compound & symmetry & case & functional & result \\
\hline
Pb₂NiMoO₆ & I4/m & - & PBE+U & a 5.631 Å; cell parameter along the c axis 8.102 Å \\
VGeSi & F222 & - & PBE & electronic density of states near the Fermi level (within about 0.2 eV) 0.620 states/eV per atom \\
SnGeSi14 & P-4m2 & - & HSE06@PBE & theoretical band-gap energy 0.87 eV \\
ordered Mo₀.₅W₀.₅Te₂ & - & two-dimensional (2D) nanosheet, strained +0.75% along both in-plane axes & LDA & theoretical band-gap energy 1.15 eV \\